DFT results

Crystal  Space group  Method  Volume [Å³ per atom]
tetragonal LiBaIn$_3$  I$\bar{4}$m2, #119  DFT-r2SCAN  29
tetragonal RhCdZn  P4/mmm, #123  DFT-r2SCAN  19